| Compound | Symmetry | System | Theory | Result | experiment |
|---|---|---|---|---|---|
| Ra4Co3O10 | P21/c | - | r2SCAN | density 8.34 g/cm³; energy above competing phases 48 meV/atom; cohesive energy 4.87 eV/atom | - |
| moncheite (PtTe₂) | - | - | r2SCAN+D4 | density 9.91 g/cm³; states at Fermi level 0.398 per eV per atom | density 10.16 g/cm³ (moncheite) |
| Pt₃₂Be | Pm3̄m | no spin | r2SCAN | density 20.77 g/cm³; cohesive energy 5.63 eV/atom; states at Fermi level 1.739 per eV per atom | - |
| ErSbO₄ | P1̄ | - | r2SCAN | density 7.96 g/cm³; energy above competing phases -89 meV/atom | - |
| CsCl-type IrGa | Pm3̄m | - | r2SCAN | density 15.68 g/cm³; energy above competing phases 11 meV/atom; cohesive energy 5.39 eV/atom; states at Fermi level 0.26 per eV per atom | - |
| 3C-AlN | - | - | r2SCAN | density 3.26 g/cm³; cohesive energy 5.80 eV/atom | AlN (P63mc): density 3.25 g/cm³ (ceramic); AlN (wurtzite, P63mc): cohesive energy 5.81 eV per atom |
| CrFe₂B₄ | Immm | - | r2SCAN | density 6.24 g/cm³; energy above competing phases 10 meV/atom; cohesive energy 5.66 eV/atom; states at Fermi level 0.29 per eV per atom | - |
| Li₂NiW₂O₈ | P1̄ | - | r2SCAN+U | density 7.04 g/cm³; energy above competing phases -9 meV/atom | - |
| Dy₃Ni₃Cu | Cmcm | - | r2SCAN | density 9.55 g/cm³; energy above competing phases 2 meV/atom; states at Fermi level 0.61 per eV per atom | - |
| BaScO3 | Pm-3m | - | r2SCAN | density 5.25 g/cm³; energy above competing phases 101 meV/atom; cohesive energy 5.96 eV/atom; states at Fermi level 0.69 per eV per atom | - |
| PrIn₂Sn | P4/mmm | - | r2SCAN | density 7.64 g/cm³; energy above competing phases -1 meV/atom; states at Fermi level 0.48 per eV per atom | - |
| WAlB MAB phase | - | - | r2SCAN | density 10.64 g/cm³; energy above competing phases -20 meV/atom; cohesive energy 6.24 eV/atom; states at Fermi level 0.19 per eV per atom | - |
| ilmenite ZnSnO₃ | - | - | r2SCAN | density 6.76 g/cm³; energy above competing phases 55 meV/atom; cohesive energy 4.37 eV/atom | - |
| CuAg₉ | C2/m | - | r2SCAN | density 10.26 g/cm³; energy above competing phases 39 meV/atom; cohesive energy 2.93 eV/atom; states at Fermi level 0.27 per eV per atom | - |
| Ta₂Ru₃ | I4/mmm | - | r2SCAN | density 14.16 g/cm³; energy above competing phases 102 meV/atom; cohesive energy 7.24 eV/atom; states at Fermi level 0.51 per eV per atom | - |
| HP-clinoenstatite MgSiO₃ | - | - | r2SCAN | density 3.30 g/cm³; energy above competing phases 9 meV/atom; cohesive energy 6.04 eV/atom | MgSiO3 (enstatite, Pbca): density 3.19 g/cm³ (initial density before shock) |
| Bi2TeO6 | Cmce | - | r2SCAN+rVV10 | density 8.94 g/cm³; energy above competing phases 10 meV/atom; cohesive energy 4.08 eV/atom | - |
| Tl3Co(NO2)6 | Fm-3 | - | r2SCAN+rVV10 | density 5.36 g/cm³; energy above competing phases 67 meV/atom; cohesive energy 3.96 eV/atom | - |
| AgCuHgSnTe4 | I-4 | - | r2SCAN+rVV10 | density 6.61 g/cm³; energy above competing phases 10 meV/atom; cohesive energy 2.85 eV/atom | - |
| TcCo₂Ga₈ | Cmmm | - | r2SCAN | density 7.14 g/cm³; energy above competing phases 66 meV/atom; cohesive energy 3.65 eV/atom; states at Fermi level 0.57 per eV per atom | - |
| Mg₆Rh | Cmcm | - | r2SCAN | density 2.91 g/cm³; energy above competing phases 38 meV/atom; cohesive energy 2.44 eV/atom; states at Fermi level 0.43 per eV per atom | - |
| scheelite-type KTcO₄ | - | - | r2SCAN+rVV10 | density 3.43 g/cm³; energy above competing phases -154 meV/atom; cohesive energy 5.03 eV/atom | - |
| Be4Te3Se | P-4m2 | - | r2SCAN+rVV10 | density 4.92 g/cm³; energy above competing phases 28 meV/atom; cohesive energy 3.77 eV/atom | - |
| Ca2YSbO6 | R-3 | - | r2SCAN | density 4.80 g/cm³; energy above competing phases 26 meV/atom; cohesive energy 5.71 eV/atom | - |
| ZnO | - | - | r2SCAN | density 5.72 g/cm³; cohesive energy 3.79 eV/atom | density 5.68 g/cm³ (hexagonal (6mm), single crystal), cohesive energy 728.18 kJ/mol, or 3.7735 eV per atom (enthalpy of atomisation at 298.15 K) |
| Sr(SH)Br | P6₃mc | - | r2SCAN+rVV10 | density 3.21 g/cm³; energy above competing phases 38 meV/atom; cohesive energy 3.76 eV/atom | - |
| AgAsO₃ | R3̄ | - | r2SCAN | density 6.41 g/cm³; energy above competing phases -25 meV/atom; cohesive energy 3.81 eV/atom | - |
| TeS₄O₁₄ | P2₁/c | - | r2SCAN | density 2.99 g/cm³; energy above competing phases -14 meV/atom; cohesive energy 4.00 eV/atom | - |
| Sm₂Ti₂O₇ | Fd3̄m | - | r2SCAN | density 6.31 g/cm³; energy above competing phases 27 meV/atom | - |
| Pd8Si2P | C2/m | - | r2SCAN | density 9.87 g/cm³; energy above competing phases 16 meV/atom; cohesive energy 4.71 eV/atom; states at Fermi level 0.30 per eV per atom | - |
| orthorhombic MnFeP | Pnma | - | r2SCAN | density 6.78 g/cm³; energy above competing phases 36 meV/atom; cohesive energy 4.26 eV/atom; states at Fermi level 0.19 per eV per atom | - |
| Ta3ZnN | Cmcm | - | r2SCAN | density 14.60 g/cm³; energy above competing phases 80 meV/atom; cohesive energy 6.65 eV/atom; states at Fermi level 0.34 per eV per atom | - |